DFT results

Task: estimate the r2SCAN ΔSCF on r2SCAN+rVV10 geometries result for a surface Hf atom (bonded to 7 O; 1.4 Å below the surface's top heavy atom; one of 3 alike) of clean m-HfO2(-111) (remark: its lab check passed, but had no case like this; its calibration, in a metal, may not carry over; less sure for a transition metal in a compound).
Answer: Hf 4f7/2 photoelectron peak position on a vacuum-referenced binding-energy scale calibrated with one experimental line 21.33 eV